crystal & symmetry & functional & result \\
\hline
CaBi2O5 & Pbca & r2SCAN shifted to the HSE06 gap & calculated offset of the absorption onset above the band gap 0.59 eV; direct absorption onset at α = 10 μm⁻¹ 2.86 eV; α at 589 nm (direct transitions only) 0.33 per μm; ideal solar cell efficiency for a 0.5 μm thick absorber with direct absorption only 14.5 % \\
CsLaTeBr2 & Cmcm & r2SCAN+rVV10 & electric field gradient V_zz at Cs 5.68 ×10²¹ V/m²; η of the EFG at Cs 0.33; magnitude of the Cs quadrupole coupling constant 0.471 MHz; maximum cesium nuclear quadrupole resonance (NQR) frequency 0.100 MHz; electric field gradient V_zz at La -10.2 ×10²¹ V/m²; η of the EFG at La 0.01 \\
C14H10N2O9Re2 & P-1 & r2SCAN+rVV10 & formation energy -0.5 eV per atom \\
TaCo4Al3 & I4/mmm & DFT (r2SCAN) & abs(m_spin) on Co (SOC) 0.77 Bohr magnetons; net spin moment with SOC 2.27 μB per formula unit \\
CaRh6SiAs3 & P-6m2 & DFT (r2SCAN) & shear elastic modulus 78.0 GPa; Young's modulus E 206 GPa; Poisson's ratio (μ) 0.32; D_calc 9.06 g/cc; bulk modulus B 193 GPa; universal anisotropy factor A_U 0.13 \\
Tl2Zr(AsO4)2 & P-3 & DFT (r2SCAN) & nearest-neighbour As–O distance 1.67 Å; nearest-neighbour Zr–O distance 2.09 Å; nearest-neighbour Tl–O distance 2.70 Å \\
C16H20CaO12P2 & P-1 & r2SCAN+rVV10 & energy separation ΔE to the next valence band 0.00 eV \\
KZnScCl6 & P-31c & r2SCAN+rVV10 & effective hole mass parallel to the ab plane 4.2 m0 \\
ScIr2Si & Cmcm & DFT (r2SCAN) & Drude plasma frequency 3.85 eV; root-mean-square Fermi velocity 3.73 ×10⁵ m/s; figure of merit ρ_0λ 13.5 ×10⁻¹⁶ Ω m²; ω_p,min 2.69 eV; maximum plasma frequency 4.63 eV; ρ_0λ along the best axis 10.8 ×10⁻¹⁶ Ω m² \\
LaPt2SbAs & P4/nmm & DFT (r2SCAN) & average interband contribution to Im(ε) in the 800–2500 nm range 30 \\
CoNiSi & Pnma & DFT (r2SCAN) & magnetisation μ_0M 0.21 T; spin polarization at the Fermi level -1 % \\
HfV2 & I4122 & DFT (r2SCAN) & elastic stiffness C11 151 GPa; elastic stiffness C12 80.9 GPa; elastic stiffness C13 106 GPa; elastic stiffness C33 195 GPa; elastic stiffness C44 28.9 GPa; elastic stiffness C66 54.2 GPa \\
Cs3LiU2Se6 & C2/m & r2SCAN+rVV10 & mean Bader charge on cesium atoms 0.77 e; mean Bader charge on lithium atoms 0.92 e; mean Bader charge on uranium atoms 1.98 e; mean Bader charge on selenium atoms -1.20 e \\
BaPdTeO6 & P312 & DFT (r2SCAN) & 5p-projected electron count per Te site in the occupied bands 1.2; band center ε_5p − E_VBM of occupied Te states -5.33 eV; 2p-projected electron count per O site in the occupied bands 5.0; band center ε_2p − E_VBM of occupied O states -2.67 eV \\
CaGa2SiN4 & I-42m & r2SCAN+SOC & r²SCAN energy gap with spin-orbit interaction 2.26 eV \\
ScMgIrSn & F-43m & DFT (r2SCAN) & CBM effective mass 1.00 m0 \\
Y4PtTeSe2 & P2/m & r2SCAN+rVV10 & ε′(633 nm) 3.3; absorptive part ε_2 of the complex permittivity for 633 nm light 5.3 \\
Sr4Ca3Rh2 & C2/m & DFT (r2SCAN) & elastic stiffness C46 -1.7 GPa \\
Cs2UO2Cl4 (cesium uranyl tetrachloride) & C2/m & r2SCAN+rVV10 & shear elastic modulus 7.5 GPa; Young's modulus E 20.0 GPa; Poisson's ratio (μ) 0.32; D_calc 4.41 g/cc; bulk modulus B 18.7 GPa; universal anisotropy factor A_U 1.1 \\
LaMg3Rh & P21/m & DFT (r2SCAN) & color coordinate L* 82; a* 0.00; b* value 4; CIELAB chroma 4 \\
NbPtAu & Cmcm & DFT (r2SCAN) & 4d-projected electron count per Nb site in the occupied bands 4.2; band center ε_4d − E_F of occupied Nb states -2.62 eV; 5d-projected electron count per Pt site in the occupied bands 8.9; band center ε_5d − E_F of occupied Pt states -3.90 eV; 5d-projected electron count per Au site in the occupied bands 9.7; band center ε_5d − E_F of occupied Au states -4.70 eV \\
PtRh2S4 & Fd-3m & DFT (r2SCAN) & absorptive part of the interband relative permittivity at 3 eV 14; absorptive part of the interband relative permittivity at 5 eV 7.9 \\
Rh2TaSi & Cmcm & DFT (r2SCAN) & mean Bader charge on rhodium atoms -0.98 e; mean Bader charge on tantalum atoms 1.52 e; mean Bader charge on silicon atoms 0.45 e \\
La7SnCl12 & R-3 & r2SCAN+rVV10 & nearest-neighbour La–Cl distance 2.91 Å; nearest-neighbour La–Sn distance 3.23 Å \\